DFT results

crystal, case, method, remark, HCl height at 355.3 fs relative to its initial position [Å], HCl height at 434.8 fs relative to its initial position [Å]
"initially bare amorphous HfO2, then modified (added HCl: 10.0 per nm²)", "recoil ejection of HCl from the surface, kick along the outward normal to the group HCl as a whole, which has no covalent bonds to the surface and whose Cl lies 1.31 Å below the highest atom, 1.19 nm² cell at 0 K, one trajectory after a recoil of 0.4014 eV", r2SCAN molecular dynamics, "may be off, as the trajectory didn't conserve energy well; a learned potential made the glass", 3.51, 4